| compound | case | theory | remark | length of the shortest Sn–Te bond at the 5-coordinated Sn site [Å] | max d(Sn-Te) for CN(Sn) = 5 [Å] | length of the shortest Ge–Te bond at the 5-coordinated Ge site [Å] | max d(Ge-Te) for CN(Ge) = 5 [Å] |
|---|---|---|---|---|---|---|---|
| monolayer SnGeTe2 in the SnS structure, Ge and Te on top, Sn and Te at the bottom | uniform polarization reversal at fixed lattice, at the transition state | r2SCAN+rVV10 | not checked against measurements | 2.87 | 3.26 | 2.71 | 3.43 |